First-principles data

orthorhombic Ag5AuIn2 (C222) / r²SCAN (remark: doubtful: it includes the strain energy of another functional's geometry) / energy of mixing ΔE_mix (reference states: Au3In and Ag3In, both in space group I4/mmm): -18.13 meV per atom